Computed values

Crystal, Symmetry, Method, Remark, Maximum zone-center phonon frequency (no LO-TO splitting) [1/cm]
rhombohedral Bi2PdSrO6, R3, r2SCAN+D3(BJ)-ATM, without LO-TO splitting, 624
Zr6PdIn, Pm-3, HSE12, without LO-TO splitting, 249